Simulation summary

crystal	space group	case	observed	method	remark	result
SrThI6	R-3, No. 148	-	-	PET-MAD-S 1.6 (machine-learned potential)	without LO-TO splitting	highest zone-center phonon 138 cm⁻¹
1T-NbSe2	P-3m1	+1.8% shear strain between [11-20] and [0001]	-	rVV10	without LO-TO splitting	highest zone-center phonon 289 cm⁻¹
CaZnBr2	R-3m, No. 166	-	-	DFT (PBEsol)	-	electron effective mass 0.62 electron masses
Pb4Ge2S3Se3	C2/m, No. 12	-	-	r2SCAN meta-GGA	-	hole mass (harmonic mean over directions) 0.147 m_e
CdHf3N4	Pm-3m	-	-	PET-MAD-S 1.6 (machine-learned potential)	-	lowest optical phonon at the zone centre (negative if imaginary) 112.0 cm⁻¹
NbPt2	Immm	+1% uniaxial strain along [010]	-	r2SCAN meta-GGA	without LO-TO splitting	highest zone-center phonon 191 cm⁻¹
TiPtS2Se2	P-3m1	-	-	HSE06+D3(BJ)	-	lowest optical phonon at the zone centre (negative if imaginary) 42.94 cm⁻¹
MgHf3As4	Pm-3m, No. 221	-	-	MACE-MPA-0 (machine-learned potential)	-	shear modulus (Hill average) 63.21 GPa; Young's modulus (Hill average) 158.8 GPa; elastic constant C11 251.8 GPa; elastic constant C12 37.03 GPa; elastic constant C44 43.67 GPa; Poisson's ratio (Hill average) 0.256
FrRbK2OI2	I4mm, No. 107	-	-	SCAN+rVV10	-	calculated smallest direct gap 1.610 eV
β-gallia	C2/m, No. 12	(010) biaxial strain, ε = -1.5%	unstrained Ga2O3 (β, monoclinic, C2/m): static permittivity = 10	r2SCAN meta-GGA	-	static dielectric constant 10.8
Ni4AgIn	Cmmm	-	-	r2SCAN meta-GGA	-	density of states within about 0.2 eV of the Fermi level 1.233 states/eV per atom; shear modulus (Hill average) 52.96 GPa; Young's modulus (Hill average) 143.5 GPa; Poisson's ratio (Hill average) 0.354; longitudinal speed of sound in a polycrystal 4.911 km/s; transverse speed of sound in a polycrystal 2.332 km/s
BaAuIn3	I4mm, No. 107	(110) biaxial strain, ε = +2%	-	DFT (PBEsol)	-	density of states within about 0.2 eV of the Fermi level 0.404 states/eV per atom; energy relative to the unstrained cell 5.513 meV/atom; mean in-plane stress, positive in tension 1.578 GPa
InGaAlP3	Cmc21, No. 36	-	-	DFT (PBEsol)	without LO-TO splitting	highest zone-center phonon 429 cm⁻¹
BaAuAs	P-6m2	-	-	DFT (PBEsol)	-	density of states within about 0.4 eV of the Fermi level 0.280 states/eV per atom
Cs4AuCl3	Pm-3m, No. 221	-	-	BEEF-vdW	-	volume 47.6 Å³ per atom
Rb2AuF	R-3m, No. 166	-	-	DFT (PBEsol)	-	volume 29.4 Å³ per atom
NiC2N2SeS	Cm, No. 8	-	-	LDA+U	-	hole mass (harmonic mean over directions) 0.682 m_e; largest spin moment on one atom 1.526 μB; energy of mixing from NiC2N2S2 and NiC2N2Se2 in the C2/m structure 2.698 meV/atom
lead titanium oxide	R3m, No. 160	-	PbTiO3 (P4mm): electronic permittivity = 7 (300 K), refractive index = 2.668 (ceramic, at 633 nm)	DFT (PBEsol)	-	lowest optical phonon at the zone centre (negative if imaginary) 54.69 cm⁻¹; mean electronic relative permittivity 7.562; long-wavelength refractive index (mean over directions) 2.750; birefringence (extraordinary less ordinary index) -0.162
ordered MoGe0.4Si0.6	P4/mmm, No. 123	-	-	rev-vdW-DF2	-	formation energy -0.01 eV per atom
CoPbF6	R-3, No. 148	-	-	DFT (PBEsol)	-	density of states within about 0.2 eV of the Fermi level 0.761 states/eV per atom; spin polarisation near the Fermi level -81.52 %; shear modulus (Hill average) 16.60 GPa; Young's modulus (Hill average) 31.18 GPa; elastic constant C11 27.68 GPa; elastic constant C12 -13.27 GPa
KSbO2	C2/c, No. 15	-	-	r2SCAN meta-GGA	-	mean distance from K to its 6 nearest neighbours 2.856 Å
Ta2W2Co	I4/mmm, No. 139	-	-	DFT (PBEsol)	not the ground state	transverse speed of sound in a polycrystal 2.257 km/s; elastic Debye temperature 303.6 K
Ag2Cu	I4/mcm	-	-	DFT (PBEsol)	-	lowest optical phonon at the zone centre (negative if imaginary) 61.55 cm⁻¹
Fr2AgGaF6	Fm-3m, No. 225	(111) biaxial strain, ε = +1.5%	-	DFT (PBEsol)	-	lowest optical phonon at the zone centre (negative if imaginary) 55.12 cm⁻¹
MgHfZn2	Fm-3m, No. 225	-	-	MACE-MPA-0 (machine-learned potential)	-	volume 17.2 Å³ per atom
sulfurous dichloride	P21/m, No. 11	pressurized to 1 GPa	-	rVV10	-	volume 21.8 Å³ per atom
cubic perovskite cesium magnesium trichloride	-	pressurized to 2 GPa	-	DFT (PBEsol)	-	volume 24.2 Å³ per atom
hexagonal WC	P-6m2	+2.25% shear strain between [0001] and [11-20]	unstrained WC (P-6m2): band gap = 0 eV (a metal, no gap)	vdW-DF3-opt2	-	calculated band gap 0.00 eV
L10 MnPd	P4/mmm	+2% uniaxial strain along [001]	-	HSE06 hybrid DFT	-	magnetic moment 0.00 μB per atom
tungsten monoboride	Cmcm, No. 63	constrained to the CrB lattice	-	revTPSS	-	density of states within about 0.2 eV of the Fermi level 0.297 states/eV per atom; mean Fermi velocity 8.488 10⁵ m/s
BeCdSi2P4	I-4, No. 82	-	-	r2SCAN meta-GGA	-	volume 18.9 Å³ per atom
FeNO2F6	Cmmm	at 6 GPa	-	HSE06+D3(BJ)	-	calculated band gap 3.93 eV